vanadium oxytrifluoride [Imm2]; r2SCAN+rVV10; ΔHf: -2.87 eV/atom
PtIn2Te2Se2 [P-3m1]; r2SCAN+rVV10; ΔHf: -0.54 eV/atom